Task: estimate the vdW-DF-C09 result for AuCu$_5$Sn$_3$Bi$_3$ (P3m1, no. 156).
Answer: electronic DOS in a window of about ±0.4 eV centered on the Fermi energy 0.390 states/eV per atom